First-principles data

Cu$_2$SiSe$_2$S in Cmc2$_1$, no. 36 | r²SCAN+rVV10 | formation enthalpy: -0.40 eV/atom
KZr$_2$Se$_4$ in Cmcm, no. 63 | r²SCAN+rVV10 | net magnetization: 0.00 μB per atom
In8Ga24O47Te in P1 | DFT-HSE06 | mean atomic volume: 11.7 Å³/atom
In2Se3 in Cm | r²SCAN+rVV10 | crystallographic density D$_x$: 5.79 g/cc | energy relative to the most stable decomposition products: 6 meV per atom | E$_{coh}$: 3.35 eV/atom [observed: In2Se3 (phase not stated): density = 5.7 g/cm³, cohesive energy = 3.05 eV per atom (heats of formation)]
hexagonal iron germanide(0001) surface, slab: large | DFT-r2SCAN | meta-GGA (r2SCAN) adsorption energy for *F: -0.80 eV
VWTe$_4$ in Pmn2$_1$, no. 31 | r²SCAN+rVV10 | mean atomic volume: 25.0 Å³/atom
double perovskite Ba$_2$ScTaO$_6$ | PBE0 | mean atomic volume: 13.9 Å³/atom
SrNd$_2$Ga$_2$O$_7$ in P1, no. 1 | DFT-r2SCAN | formation enthalpy: -2.93 eV/atom
LiAc$_2$AgO$_4$(102) surface in P2$_1$, no. 4 | DFT-r2SCAN | ionization energy: 3.98 eV
Na3LiDy4Cu24O32 in Im-3 | r²SCAN+U | formation enthalpy: -1.39 eV/atom
MnTi$_2$O$_4$ in Pnnm, no. 58 | DFT-r2SCAN | G: 56 GPa | modulus of elasticity: 151 GPa
V17SiO45 in Cm | r²SCAN+U (remark: the magnetic order is undecided) | max. atomic moment: 0.67 Bohr magnetons | saturation magnetic polarisation J$_s$: 0.01 T | FM stabilisation energy against the most favourable competing order: 0.0 meV per magnetic atom
Cs$_3$Li$_2$CuTe$_3$ in Pmmn, no. 59 | HSE06+D3 | formation enthalpy: -1.07 eV/atom
Mg$_6$Zn$_{11}$As$_2$Te$_{14}$ in Fmm2, no. 42, neutral vacant Zn site (VZn) | DFT-r2SCAN | vacancy-induced change in total magnetic moment: 0.00 Bohr magnetons
LiHgGaS3 in Cc, (010) surface | DFT-r2SCAN | ionization energy: 6.36 eV
AcNi$_2$As$_2$(010) surface in Pnma, no. 62, without spin polarization | DFT-r2SCAN | surface energy per unit area: 1.08 J m-2